DFT-PBEsol predicts that Ga2 O1 Y6 (space group Fm-3m) has a Hill-averaged Poisson ratio of 0.268, a polycrystalline longitudinal sound velocity of 4.603 km s⁻¹, a transverse wave speed c_T in a polycrystalline solid of 2.590 km s⁻¹ and a Debye characteristic temperature from elastic data of 302.2 K.
DFT-r2SCAN predicts that Ba4 Pd1 (space group Pm-3m) has a Hill-averaged Poisson ratio of 0.263, a polycrystalline longitudinal sound velocity of 2.501 km s⁻¹, a transverse wave speed c_T in a polycrystalline solid of 1.418 km s⁻¹ and a Debye characteristic temperature from elastic data of 124.7 K.